Calculated properties

Q: What does MACE-MPA-0 (machine-learned potential) give for orthorhombic CdSc₂S₄ (space group Aem2)?
A: The volume is 27.5 Å³/atom.